Simulation summary

gas-phase reaction PtCpMe3 → PtMe3 + Cp
functional: PBE0-D3(BJ)
minimum Pt-C distance to the leaving ligand in the reactant: 2.315 Å
maximum Pt–C bond distance to the dissociating ligand in the undissociated reactant: 2.320 Å
total Wiberg-Mayer bond order to the leaving ligand: 0.82
q_Bader(LG), reactant (LG = leaving group): -0.19 e
electronic dissociation energy to unrelaxed fragments: 464 kJ/mol